Computed values

Q: What does r2SCAN give for PrCuGe2 [Cmcm]?
A: The shortest Cu–Ge bond length is 2.37 Å and the shortest Pr–Ge bond length is 3.21 Å.

Task: estimate the r2SCAN result for Ba4SrBi3O12 [Im-3m].
Answer: shortest Bi–O bond length 2.04 Å, shortest Sr–O bond length 2.33 Å and shortest Ba–O bond length 3.09 Å

Q: What does r2SCAN give for B2CrIr5Mg2 [P4/mbm, No. 127]?
A: The shortest Ir–B bond length is 2.16 Å, the shortest Cr–Ir bond length is 2.59 Å and the shortest Mg–B bond length is 2.65 Å.

Task: estimate the r2SCAN result for InTaZr2 [P4/mmm, No. 123].
Answer: shortest Zr–Ta bond length 2.97 Å and shortest Zr–In bond length 3.09 Å

Task: estimate the r²SCAN+U result for Ba2CrUO6 [Fm-3m].
Answer: shortest Cr–O bond length 2.01 Å, shortest U–O bond length 2.15 Å and shortest Ba–O bond length 2.94 Å

Task: estimate the r2SCAN result for Fe2Pd9Sn [P4/mmm, No. 123].
Answer: shortest Fe–Pd bond length 2.72 Å, distance between nearest palladium atoms 2.72 Å and shortest Pd–Sn bond length 2.77 Å

Q: What does r²SCAN+rVV10 give for SrZrBi3 [Pbcm]?
A: The shortest Zr–Bi bond length is 2.99 Å, the distance between nearest bismuth atoms is 3.28 Å and the shortest Sr–Bi bond length is 3.48 Å.

Q: What does r²SCAN+rVV10 give for C26H20N6 [P-1, No. 2]?
A: The shortest C–H bond length is 1.08 Å, the shortest C–N bond length is 1.17 Å and the distance between nearest carbon atoms is 1.33 Å.